Simulation summary

Within an independent-particle absorption spectrum (r²SCAN, shifted to G0W0's gap), Ba2TiSnO6 in No. 225 is found to have a birefringence at 230 nm of 0.000, a 230 nm refractive index of 3.34 and a theoretical energy of the absorption threshold above the fundamental gap of 0.11 eV. Within an independent-particle absorption spectrum (r²SCAN, shifted to G0W0's gap), As8O11 in No. 1 is found to have a birefringence at 230 nm of 0.411, a 230 nm refractive index of 2.10 and a theoretical energy of the absorption threshold above the fundamental gap of 0.25 eV.